The point defect Ir<sub>Ti</sub> in tetragonal SrTiO<sub>3</sub> (charge +2, spin 3/2, about C1 symmetry, nucleus: Ir with 6 O at 1.89 to 1.92 Å, part of the defect and with the most spin) was studied in HSE06 (remark: transition-metal guests' couplings missed their lab check; some of the distortion may be the host's own; the orbital term is left out, and may be large; the isotropic part lacks core polarization; in a test radical the isotropic part was over 25% off the all-electron value), where its anisotropic ¹⁹³Ir hyperfine constant b (A∥ = a + 2b) equals 0.04 MHz. A free-standing 0.87 nm diameter [110] nanowire of Mo3Si (space group Pm-3n) (28 atoms per repeat, as Mo21Si7, 300 K, current along the wire) was studied in r2SCAN (remark: not checked against measurements), where its Sharvin conductance equals 2.61 G₀, its G<sub>ballistic</sub>/A equals 0.341 ×10¹⁵ S/m², its area-normalized ballistic conductance relative to bulk equals 0.437 and its (σ/τ)/(σ/τ)_bulk at equal constant τ equals 0.214. Within HSE06 ΔSCF, an N atom (bonded to 2 Si at 1.68 to 1.71 Å and 1 Ga at 1.91 Å; 2.7 Å from the defect's centre; 1.1 Å into the amorphous Si3N4 from the interface at the metal face (0001) of Al0.25Ga0.75N) at an N dangling bond (backed by two Si and one Al) (charge -1; 1.1 Å into the amorphous Si3N4 from the interface at the metal face (0001) of Al0.25Ga0.75N) in a stack of Si3N4 on the polar faces of Al0.25Ga0.75N (remark: atoms' shifts narrowly missed their lab check; one small model of the interface; includes this model's interface dipole) is found to have a N 1s binding energy minus its average over interior sites of the Al<sub>0.25</sub>Ga<sub>0.75</sub>N without the defect of -1.19 eV. An H atom (neighbours In at 1.79 Å (which has 4 O), In at 2.30 Å (4 O); nearest O at 2.61 and 2.76 Å) at an O vacancy with one H 2.3 Å away (charge -1; as H on metal; the missing O was bonded to 3 In and 1 Ga; the metals nearest to the vacant site are In at 1.9 Å, In at 1.9 Å, Ga at 2.1 Å, In at 2.6 Å and Ga at 3.6 Å) in amorphous InGaZnO4 was studied in r2SCAN (remark: such values missed their lab check, which had only other elements; a learned potential made the glass; it may ionize in a larger cell; metals trap two of the electrons, and in HSE06 such forms are almost never as stable as charge +1), where its ²H QCC (C_Q) equals 0.050 MHz and its quadrupolar asymmetry parameter η<sub>Q</sub> equals 0.21. oxygen interstitial near the heterointerface of an amorphous HfO<sub>2</sub> film on amorphous InGa<sub>3</sub>Zn<sub>2</sub>O<sub>8</sub> (0.3 Å into the amorphous InGa3Zn2O8 from interface 1, bonded to 1 O + 2 Zn at charge +1, bonded to 2 Hf + 2 Zn at charge -2) was studied in TASK (remark: one site in one model; the glass itself may hold the carrier; not converged with the cell's size; the same calculation in HSE06 missed its lab check), where its +1/0 trap level above the valence band edge of amorphous InGa<sub>3</sub>Zn<sub>2</sub>O<sub>8</sub> equals 0.87 eV. An ordered monolayer of the carboxylic acid C13H10O2 (R-COOH → RCOO* + H*, R = biphenyl-4-yl, H* on a surface anion) on clean rutile SnO<sub>2</sub> (110) surface (2.33 molecules per nm², 1 per cell) was studied in optB88-vdW on rev-vdW-DF2 geometries (remark: this kind of calculation missed its lab check; sensitive to the slab's thickness; such changes were mostly too negative), where its surface-dipole contribution to the work function change on coating (vacuum-level step, no band bending) equals -1.99 eV. The point defect Li<sub>i</sub> in rhombohedral Bi<sub>2</sub>Te<sub>3</sub> was studied in r2SCAN+rVV10 with HSE06 band edges + a hydrogenic model with r2SCAN's band mass (remark: a lower state may be missing; spin-orbit coupling matters here, and is left out; this method missed its lab check), where its (0/+) CTL above the VBM equals 0.84 eV and its (0/+) CTL below the CBM equals 0.00 eV. One impact of a neutral 25 eV Ar atom on (101) face of α-cristobalite SiO<sub>2</sub> with 4.9 OCH<sub>3</sub> per square nanometre (incident along the normal, on a line that passes 2.00 Å from H 1.9 Å above the top and 1.51 Å from H 0.6 Å above the top, slab at 0 K, depths below the host's highest atom, negative above it) was studied in r2SCAN molecular dynamics (remark: one trajectory, not a mean), where its depth of the impinging particle after 292.7 fs of simulation time equals 4.11 angstrom. the ionizing electron–Co(CF<sub>3</sub>)(CO)<sub>3</sub> collision in the gas phase that yields the Co(CO)<sub>3</sub> cation, a neutral CF<sub>3</sub> fragment and 2 free electrons was studied in ωB97M-V//ωB97X-D3(BJ) (remark: not checked against measurements; a ground state's spin is unsure), where its thermochemical threshold at 0 K equals 8.93 eV. a regular Si-Si bond with added NH near the interface of SiO2 on Si0.75Ge0.25(001) strained to Si (1.6 Å into the Si0.75Ge0.25 from interface 1) was studied in HISS (remark: one site in one model; shallow levels aren't counted; a lower structure may be missing), where its stable charge state for E<sub>F</sub> from E<sub>V</sub> to E<sub>C</sub> in Si<sub>0.75</sub>Ge<sub>0.25</sub> equals 0.00 e. An In atom (bonded to 5 O; 2.81 Å from the defect) at interstitial H (charge -1; as a hydroxyl; nearest metals Zn at 2.6 Å, In at 2.8 Å, Ga at 2.8 Å, In at 2.8 Å and Zn at 2.9 Å) in a-In–Ga–Zn–O with cation ratio In:Ga:Zn = 3:1:2 was studied in HSE06 on r2SCAN geometries (remark: such values missed their lab check, which had only other elements; a learned potential made the glass; it may ionize in a larger cell; metals trap two of the electrons, and in HSE06 such forms are almost never as stable as charge +1), where its indium-115 quadrupolar coupling C_Q equals 136 MHz. Within HSE06-D3(BJ)//r2SCAN+rVV10, the etch step Cl2(g) → Cl (on 1 O and 2 Zr) + Cl (on 1 Zr) (Cl2 breaking its Cl-Cl bond) on clean (001) face of ZrO<sub>2</sub> in the monoclinic phase (1.07 nm² cell) (remark: the molecule's bond ends only stretched, and its full parting wasn't followed; the surface is metastable, as it has a lower form) is found to have a calculated thin-slab band gap including surface states with the products adsorbed of 4.48 eV. Within PBEsol, a single Au atom adsorbed on Mg(0001) (remark: the same calculation in r2SCAN+rVV10 missed its lab check on barriers) is found to have a lowest hopping diffusion barrier of 0.021 eV and an exchange diffusion barrier with a surface atom of 0.459 eV. Within HSE06, the point defect N<sub>S</sub> in zinc-blende ZnS (space group F-43m) (net spin 0 μB at charge +1 and 1 μB at charge 0) (remark: it has rearranged away from the named sites; one vibration describes it poorly; such values missed their lab check) is found to have an effective harmonic phonon energy of the q = +1 potential energy curve in the +1/0 configuration coordinate diagram of 45 meV, a Huang-Rhys parameter for charge state 0, from the relaxed geometry of charge state +1 of 110 and an effective harmonic phonon energy of the q = 0 potential energy curve in the +1/0 configuration coordinate diagram of 29 meV. Within harmonic transition-state theory on r2SCAN+rVV10//rev-vdW-DF2, the reaction CH3CCH3* → CH3CCH2* + H* on Al-terminated NiAl(100) (remark: the same calculation in rev-vdW-DF2 missed its lab check on barriers) is found to have a log10(k<sub>f</sub>/s⁻¹) at 200 °C of 4.2, a log10(k<sub>f</sub>/s⁻¹) at 300 °C of 5.8, a log10(k<sub>f</sub>/s⁻¹) at 400 °C of 6.9 and a log₁₀(k_−1/s⁻¹), reverse step, per site with θ = 1 for each reacting adsorbate, T = 300 °C of 1.0. Within DD-PBE0 on HSE06 geometries, the point defect N<sub>i</sub> in wurtzite ZnO (space group P6<sub>3</sub>mc) (charge 0, spin 1/2, about Cs symmetry, nucleus: Zn with 1 N at 1.93 Å and 3 O at 1.96 to 1.97 Å, 1.93 Å from the atom with the most spin) (remark: the isotropic part lacks core polarization) is found to have an isotropic part of the zinc-67 hyperfine coupling of -25.8 MHz and a b(⁶⁷Zn) (hyperfine convention A∥ = a + 2b) of -1.20 MHz.